According to r²SCAN, a Sn substitutional on Sb in rhombohedral Cd2YSbO6 [R3] (substitution level 1/4) has a cell spin magnetic moment of 1 μB and a largest single-site spin moment (m_max) of 0.122 μB.

According to r²SCAN, a neutral vacant Nb site in monoclinic AlNbO4 (aluminum niobium oxide) [C2/c] (supercell of 24 atoms) has a cell spin magnetic moment of 5 μB and a largest single-site spin moment (m_max) of 0.908 μB.

At the GGA-PBEsol level, a neutral vacant Mo site (next to 5 S and 1 Te) in a sheet of Mo3S5Te (supercell of 27 atoms) (remark: doubtful: the moment doesn't fit the electron count, so bands are partly filled on this k-mesh) shows a cell spin magnetic moment of 1.5 μB and a largest single-site spin moment (m_max) of 0.229 μB.

According to r²SCAN, Ge substituting for As (4-fold site) in La2Rh4NiAs3 [C222] (1 in 9) (remark: doubtful: two programs disagree under PBEsol) has a cell spin magnetic moment of 2.64 μB.

According to r²SCAN, a P substitutional on Se (next to 1 Ca, 4 Mg and 1 Mn) in orthorhombic CaMg2MnSe4 (calcium magnesium manganese selenide) [Fmmm] (substitution level 1/16) has a cell spin magnetic moment of 1 μB and a largest single-site spin moment (m_max) of 4.468 μB.

According to DFT-LDA, a Te substitutional on As in orthorhombic Cs2GeAs2 [Ibam] (substitution level 1/12) has a cell spin magnetic moment of 0.999 μB and a largest single-site spin moment (m_max) of 0.162 μB.

According to GGA-PBEsol, a neutral vacant Cu site in orthorhombic CaCuPtO4 (calcium copper platinum oxide) [Imma] (supercell of 28 atoms) (remark: doubtful: the moment doesn't fit the electron count, so bands are partly filled on this k-mesh) has a cell spin magnetic moment of 1.33 μB and a largest single-site spin moment (m_max) of 0.457 μB.

According to vdW-DF, Sb substituting for Se (site 2 of 2) in Zn8S3Se2Te3 [Pm] (1 in 4) (remark: doubtful) has a cell spin magnetic moment of 0.332 μB and a largest single-site spin moment (m_max) of 0.150 μB.

At the r2SCAN+D4 level, Bi substituting for Te in Rb2KTeH [P4/mmm] (1 in 8) shows a cell spin magnetic moment of 1 μB and a largest single-site spin moment (m_max) of 0.687 μB.

According to DFT-LDA, trilayer nickelate Ni3La4O8 has a cell spin magnetic moment of 2.203 μB and a largest single-site spin moment (m_max) of 0.360 μB.

According to r²SCAN, Ba substituting for Rb (10-fold site) in Rb4SSe [R-3m] (1 in 16) (remark: doubtful: the moment doesn't fit the electron count, so bands are partly filled on this k-mesh) has a cell spin magnetic moment of 0.750 μB and a largest single-site spin moment (m_max) of 0.049 μB.

According to HSE, a neutral vacant Te site in tetragonal CrPd5Te (chromium palladium telluride) [P4/mmm] (supercell of 28 atoms) (remark: not the ground state) has a cell spin magnetic moment of 15.28 μB and a largest single-site spin moment (m_max) of 3.637 μB.

At the SCAN level, Se substituting for O (site 9 of 9) in Ba2V3O9 [P21] (1 in 18) shows a cell spin magnetic moment of 2 μB and a largest single-site spin moment (m_max) of 0.984 μB.

According to GGA-PBEsol, a neutral vacant Ga site (site 2 of 3) in tetragonal Ga2AlP3 (gallium aluminum phosphide) [P-4m2] (supercell of 48 atoms) (remark: doubtful) has a cell spin magnetic moment of 0.173 μB and a largest single-site spin moment (m_max) of 0.021 μB.

At the GGA-PBEsol level, Pt substituting for Ta in Ta2O5 [Pmmn] (25% Pt) (remark: doubtful) shows a cell spin magnetic moment of 0.265 μB and a largest single-site spin moment (m_max) of 0.129 μB.

According to HSE, Pd substituting for Hg in stannite Cu2HgGeS4 [I-42m] (1 in 4) (remark: doubtful) has a cell spin magnetic moment of 2 μB and a largest single-site spin moment (m_max) of 0.776 μB.

According to GGA-PBEsol, a neutral O vacancy (site 3 of 3) in VAl4O7 [Cmcm] (24-atom cell) has a cell spin magnetic moment of 6 μB and a largest single-site spin moment (m_max) of 2.254 μB.

At the BEEF-vdW level, Co substituting for Al (site 1 of 3) in ScAl2N3 [P-6m2] (1 in 12) shows a cell spin magnetic moment of 2.001 μB and a largest single-site spin moment (m_max) of 1.529 μB.

According to GGA-PBEsol, an Y substitutional on Bi in rhombohedral FeBiO3 [R3c] (substitution level 1/8) has a cell spin magnetic moment of 0.000 μB and a largest single-site spin moment (m_max) of 3.534 μB.

At the BLYP level, a neutral Ta-on-Pb antisite in Pb2AlTaO6 [R-3] (40-atom cell) shows a cell spin magnetic moment of 3 μB and a largest single-site spin moment (m_max) of 1.411 μB.

At the r²SCAN level, Sb substituting for Si (site 1 of 3) in TiCo6Si6 [P-31m] (1 in 18) (remark: doubtful) shows a cell spin magnetic moment of 2.437 μB.

At the r2SCAN+D4 level, a neutral vacant N site (site 2 of 4) in orthorhombic InAlN2 (indium aluminum nitride) [Pmn21] (supercell of 32 atoms) (remark: doubtful) shows a cell spin magnetic moment of 0.933 μB.

At the BLYP level, a neutral vacant Y site (site 2 of 2) in tetragonal Y2In3Al3N8 (yttrium indium aluminum nitride) [P-4] (supercell of 32 atoms) shows a cell spin magnetic moment of 3 μB and a largest single-site spin moment (m_max) of 0.490 μB.

At the r2SCAN+rVV10 level, Fe substituting for Si in orthorhombic Ba2SiO4 [Pnma] (1 in 4) shows a cell spin magnetic moment of 4 μB and a largest single-site spin moment (m_max) of 2.893 μB.

According to DFT-LDA, W substituting for In in In2Si2O7 [C2/m] (1 in 6) has a cell spin magnetic moment of 2.926 μB.

At the GGA-PBEsol level, a P substitutional on O (next to 1 Ca, 1 O and 2 Zr) in orthorhombic Zr2CaTeO8 [Cmmm] (dopant: P, 12.5%) shows a cell spin magnetic moment of 1 μB and a largest single-site spin moment (m_max) of 0.552 μB.

At the GGA-PBEsol level, a neutral vanadium self-interstitial in trigonal InMnVF6 (indium manganese vanadium fluoride) [P312] (supercell of 27 atoms) shows a cell spin magnetic moment of 26 μB and a largest single-site spin moment (m_max) of 4.277 μB.

At the r2SCAN+rVV10 level, an Al substitutional on Si (site 2 of 2) in monoclinic Sn3Si3N8 [C2] (substitution level 1/6) shows a cell spin magnetic moment of 1 μB and a largest single-site spin moment (m_max) of 0.126 μB.

At the GGA-PBEsol level, a neutral vanadium-on-In antisite defect (site 1 of 2) in triclinic ZnIn2VO6 (zinc indium vanadium oxide) [P1] (supercell of 30 atoms) shows a cell spin magnetic moment of 5 μB and a largest single-site spin moment (m_max) of 1.197 μB.

At the DFT-LDA level, Cd substituting for V in 1T-VSe2 [P-3m1] (1 in 9) (remark: doubtful) shows a cell spin magnetic moment of 0.000 μB.

At the GAM level, a Te substitutional on Br (site 3 of 6) in triclinic RbGaBr6 (rubidium gallium bromide) [P1] (substitution level 1/18) shows a cell spin magnetic moment of 1 μB and a largest single-site spin moment (m_max) of 0.415 μB.

According to r2SCAN+D3(BJ), Pd substituting for Y in β-Y2Si2O7 [C2/m] (1 in 6) has a cell spin magnetic moment of 1 μB and a largest single-site spin moment (m_max) of 0.646 μB.